Simulation summary

| crystal | symmetry | case | method | remark | result | observed |
|---|---|---|---|---|---|---|
| wurtzite aluminium phosphide | - | - | r2SCAN+rVV10 | - | calculated band gap 2.26 eV | AlP (zincblende, F-43m): band gap = 2.43 eV (300 K, indirect) |
| orthorhombic Cr₃B₄ (100) surface | Immm | 5.8 Å film | PBEsol | doubtful | average nearest-neighbor distance 1.888 angstrom; film thickness t from the outermost nuclear positions 4.587 angstrom; smallest interatomic separation 1.712 angstrom | - |